First-principles data

Crystal	Symmetry	Case	Method	Result
Cl2 H1 P5 Pt5 S5(010) surface	Pc	-	DFT-r2SCAN	E_surf 1.07 J/m2
Sc3S4	Cmmm	spin-orbit: if heavy	phonons alone in r2SCAN, at 300 K	electron-phonon resistivity ρe-ph at T = 300 K 23.84 μΩ cm; r2SCAN electron mean free path at 300 K, including any spin-orbit correction 10.3 nm
La2 O12 W3	Pbcn	-	r2SCAN0	low-frequency dielectric constant 6.2
Be4 O5 Zn1	P2₁	-	DFT-r2SCAN	net magnetization 0.00 μ_B/atom
Be2 Mg1 S3	R3m	-	r2SCAN+rVV10	mass per unit volume 2.40 g cm⁻³; decomposition energy ΔEd (compound minus competing phases) 142 meV atom⁻¹; E_coh 4.39 eV atom⁻¹
Sr2AlSbO6	Fm-3m	-	DFT-HSE06	cell volume per atom 11.7 Å³ per atom
Al1 Li2 S4 Sc1	C2	-	DFT-r2SCAN	net magnetization 0.00 μ_B/atom
As2 Ga4 Se3 Si2 Te1	P3m1	-	optB88-vdW	net magnetization 0.00 μ_B/atom
Be3 Co1 Ni2	P3̄m1	-	r2SCAN+rVV10	G 143 GPa; tensile modulus 349 GPa
beta-HfB₂O₅	-	-	PBEsol, harmonic	lowest Γ-point optical phonon frequency (PBEsol, negative if imaginary) 113 cm-1; ω_max(Γ) (PBEsol, no NAC) 1140 cm-1; PBEsol-calculated frequency of the lowest-lying cell-doubling phonon (negative for an unstable mode) 74 cm-1; PBEsol frequency of the most unstable phonon mode (negative, or 0 if no mode is unstable) 0 cm-1; ω_max (PBEsol phonons) 1293 cm-1; average phonon wavenumber in GGA-PBEsol 591 cm-1
S1 Se2	P2/c	temperature: 900, bands: hse06, carriers: electrons, doping: 19	r2SCAN's bands fitted to HSE06's (with spin-orbit coupling)	E_CBM − E_VBM of the bands used (HSE06+SOC) 1.95 eV
Ca2 Cu1 O6 Te1	P2₁/c	-	r2SCAN+U	maximum local magnetic moment 0.73 μB; magnetization 0.00 T; energy change from FM to the most stable non-FM ordering -2.4 meV per magnetic atom
KLiCrO4	Cc	-	DFT-HSE06	calculated E_gap 4.39 eV
Ga4 Ge1 S4(111) surface	Pa3̄	-	DFT-r2SCAN	E_surf 0.64 J/m2
CuPt-ordered Ga2AsP	R3m	-	AMSET without the carriers' screening of phonons (r2SCAN's bands fitted to HSE06's, with spin-orbit coupling)	hole mobility at 900 K (AMSET) 58 cm2/V·s; peak thermoelectric power factor (PF) for holes calculated with AMSET at 900 K 50.3 μW/(cm K²); AMSET thermopower at 900 K for 10¹⁹ cm⁻³ hole doping 425 μV/K; maximum p-type thermoelectric figure of merit at 900 K (assumed κL) 1.47; hole mobility μh at 900 K along the second-highest-mobility axis (AMSET) 71 cm2/V·s; Fröhlich scattering rate for holes in the pristine material at 900 K 54.0 per ps
Ag3 Cs7	P3̄m1	-	DFT-PBEsol	compression modulus 5 GPa